formula, case, method, remark, gallium-71 quadrupolar coupling C_Q [MHz], η (EFG)
amorphous InGaZnO4, "Ga atom (with a share of the trapped electrons; neighbours O at 1.82, 1.87 and 1.94 Å; nearest metal In at 2.57 Å; 2.69 Å from the defect) at an O vacancy holding one H (charge -1; as H on metal; the missing O was bonded to 1 In, 1 Ga and 2 Zn; nearest metals Zn at 1.9 Å, Zn at 2.1 Å, In at 2.7 Å, Ga at 2.7 Å and Zn at 3.1 Å)", DFT (r2SCAN), "such values missed their lab check; a learned potential made the glass; metals trap two of the electrons, and in HSE06 such forms are almost never as stable as charge +1; the sign means little, as η is near 1", -20.2, 0.91